{"compound": "amorphous SiO2 film surface with an areal OH density of 4.1/nm²", "system": "MoO2Cl2 adsorbed on a full inhibitor layer of butyl(dimethylamino)dimethylsilane (bound by SiMe2(nBu)(NMe2) + H* → SiC6H15* + C2H7N; 2.1 per nm²), less one molecule per cell,, 1.45 nm² cell, gas at 10 Pa", "method": "transition-state theory on rev-vdW-DF2//r2SCAN+rVV10", "remark": "not checked against measurements; one patch of a glass that a learned potential made; the slab has a lower form; with estimated vibrations", "base-10 logarithm of the equilibrium fractional coverage of the intact adsorbate at 400 °C, without reactions": -9.4}
{"compound": "Ru(0001) (clean surface)", "system": "(ethylcyclopentadienyl)(pyrrolyl)ruthenium adsorbed, 1.01 nm² cell, gas at 10 Pa", "method": "transition-state theory on r2SCAN+rVV10", "remark": "crowded by its periodic images; the adsorbed molecule has a nearly broken bond", "base-10 logarithm of the equilibrium fractional coverage of the intact adsorbate at 250 °C, without reactions": 0.0}
{"compound": "Cu(111) (clean surface)", "system": "HfCl4 adsorbed on a full inhibitor layer of benzenethiol (bound by PhSH → C6H5S* + ½ H2; 5.4 per nm²), less one molecule per cell,, 1.48 nm² cell, gas at 10 Pa", "method": "transition-state theory on rev-vdW-DF2//r2SCAN+rVV10", "remark": "not checked against measurements; with estimated vibrations", "base-10 logarithm of the equilibrium fractional coverage of the intact adsorbate at 250 °C, without reactions": -10.6}
{"compound": "bare W(110)", "system": "MoO2Cl2 adsorbed on a full inhibitor layer of butanal (bound by butanal → C4H7O* + ½ H2; 4.0 per nm²), less one molecule per cell,, 1.48 nm² cell, gas at 10 Pa", "method": "transition-state theory on rev-vdW-DF2//r2SCAN+rVV10", "remark": "not checked against measurements; with estimated vibrations", "base-10 logarithm of the equilibrium fractional coverage of the intact adsorbate at 400 °C, without reactions": 0.0}
{"compound": "amorphous Al2O3 film surface with an areal OH density of 7.2/nm²", "system": "MoOF4 adsorbed on a full inhibitor layer of (dimethylamino)trimethylsilane (bound by SiMe3(NMe2) + H* → SiC3H9* + C2H7N; 2.7 per nm²), less one molecule per cell,, 1.11 nm² cell, gas at 10 Pa", "method": "transition-state theory on r2SCAN+rVV10", "remark": "not checked against measurements; one patch of a glass that a learned potential made; the slab has a lower form; with estimated vibrations", "base-10 logarithm of the equilibrium fractional coverage of the intact adsorbate at 400 °C, without reactions": -2.5}
{"compound": "amorphous Si3N4 surface with 4.3 NH2 nm⁻² and 4.3 NH nm⁻²", "system": "bis(ethylcyclopentadienyl)ruthenium adsorbed on a full inhibitor layer of HCOOH (bound by HCOOH + NH2* → CHO2* + NH3; 4.3 per nm²), less one molecule per cell,, 1.16 nm² cell, gas at 10 Pa", "method": "transition-state theory on rev-vdW-DF2//r2SCAN+rVV10", "remark": "not checked against measurements; crowded by its periodic images; one patch of a glass that a learned potential made; the slab has a lower form; with estimated vibrations", "base-10 logarithm of the equilibrium fractional coverage of the intact adsorbate at 250 °C, without reactions": -6.2}
{"compound": "amorphous TiO2 film surface with an areal OH density of 4.1/nm²", "system": "MoO2Cl2 adsorbed on a full inhibitor layer of butanethiol (bound by BuSH + OH* → C4H9S* + H2O; 2.7 per nm²), 1.46 nm² cell, gas at 10 Pa", "method": "transition-state theory on r2SCAN+rVV10", "remark": "not checked against measurements; one patch of a glass that a learned potential made; with estimated vibrations", "base-10 logarithm of the equilibrium fractional coverage of the intact adsorbate at 400 °C, without reactions": -4.0}
{"compound": "amorphous HfO2 film surface with an areal OH density of 6.7/nm²", "system": "HfCl4 adsorbed on a full inhibitor layer of HCOOH (bound by HCOOH + OH* → CHO2* + H2O; 6.7 per nm²), less one molecule per cell,, 1.19 nm² cell, gas at 10 Pa", "method": "transition-state theory on ωB97M-V//r2SCAN+rVV10", "remark": "not checked against measurements; one patch of a glass that a learned potential made; with estimated vibrations", "base-10 logarithm of the equilibrium fractional coverage of the intact adsorbate at 250 °C, without reactions": -1.0}